Compound	Space group	observed	Method	Result
stishovite (SiO₂)	-	a = 4.179, c = 2.665 Å (stishovite, 298 K, X-ray diffraction), density = 4.2915 g/cm³ (rutile, 300 K)	HSE06	lattice constant a 4.180 Å; lattice constant c 2.662 Å; density 4.290 g/cm³; mean distance to the nearest neighbour 1.756 Å; shortest distance between two atoms 1.756 Å
monoclinic CoBiS₂	C2/m, No. 12	-	GGA-PBEsol	lattice constant a 5.838 Å; lattice constant b 3.371 Å; lattice constant c 8.058 Å; density 7.166 g/cm³; mean distance to the nearest neighbour 2.378 Å; mean distance from Co to its 6 nearest neighbours 2.232 Å